Computed values

| crystal | space group | theory | permittivity at 633 nm (ε1) | permittivity at 633 nm (ε2) |
|---|---|---|---|---|
| YV₆Sn₆ | P6/mmm, hexagonal | DFT (r2SCAN) | 2.8 | 16 |
| Ni₃Zn₂B | C2/m, monoclinic | DFT (r2SCAN) | -5.8 | 15 |
| Sr2Mg6Al3 | P-62m | DFT (r2SCAN) | -6.3 | 15 |
| SrPt2GaGe | P4/nmm | DFT (r2SCAN) | -11 | 14 |